HSE06 ΔSCF on r2SCAN geometries run on zinc-blende AlAs, Te substitutional on As complexed with a Be substitutional on Al, charge 0, atom: Te with 1 Be at 2.54 Å and 3 Al at 2.67 Å, part of the defect (remark: such values missed their lab check, which had only other elements; one k-point can split like atoms by about 0.3 eV) finished: Te 3d core-level binding energy shift relative to substitutional Te on the As site in charge state +1 = -0.50 eV